Simulation summary

compound & symmetry & functional & result \\
\hline
RbTlNpBr₆ & P3̄1c & r2SCAN+U & formation energy -1.6 eV per atom \\
Tb2MgGe2 & P4/mbm & DFT-r2SCAN & unscreened plasma energy of free electrons 2.68 eV; least unscreened plasma energy over polarisations 2.34 eV; lowest plasmon 14.77 eV; sunlight absorbed by an opaque piece 53 %; daylight through a 10 nm film 23 %; width of hyperbolic range 0.00 eV \\
CoNi3Ge2 & P-1 & DFT-r2SCAN & nearest neighbours (Ni–Ge) 2.33 Å; nearest neighbours (Co–Co) 2.34 Å \\
HfTaMo & I4mm & DFT-r2SCAN & mean Bader charge (Hf) 0.98 e; mean Bader charge (Ta) -0.04 e; mean Bader charge (Mo) -0.93 e \\
BaZnAs₂ & Cmcm & r2SCAN+rVV10 & mean Bader basin volume (Ba) 26.2 Å³; mean Bader basin volume (Zn) 15.0 Å³; mean Bader basin volume (As) 27.6 Å³ \\
Rb₂CeY₂S₆ & C2/m & r2SCAN+rVV10 & distance to the next valence band 0.00 eV \\
Rb₃BaAc₂O₆ & C2/m & DFT-r2SCAN & states at Fermi level with spin-orbit coupling 0.58 per eV per atom \\
ScTiSn & P4/nmm & DFT-r2SCAN & volume 22 Å³ per atom \\